First-principles data

In substituting for Ru at the (10-12) coherent twin boundary in Ru (ruthenium) (#194) was studied in DFT-r2SCAN (remark: not checked against measurements; the reference site may not be converged), where its segregation energy at the smaller site in the fault plane (negative = bound) equals 0.084 eV and its minimum segregation energy among sites near the fault, negative if attractive equals -0.596 eV.
Substitutional Sb on the Si site at the (111) intrinsic stacking fault in SiC (silicon carbide) (#216) (charge +1) was studied in HSE06 on r2SCAN geometries (VASP) (remark: not checked against measurements; uncertain by about 0.01 eV from the potential step across the fault), where its dopant segregation energy at the site closest to the fault plane, taken from the side of the polar fault with the lower dopant energy, negative values meaning segregation is favored equals 0.103 eV and its dopant segregation energy at the most favorable site near the fault, taken from the side of the polar fault with the lower dopant energy, negative values meaning segregation is favored equals 0.024 eV.